Computed values

compound, space group, system, functional, energy relative to the unstrained cell [meV/atom], "mean in-plane stress, positive in tension [GPa]"
indium nitride, "F4̄3m, cubic", -1.6% biaxial strain in the (001) plane, optB88-vdW, 3.509, -2.163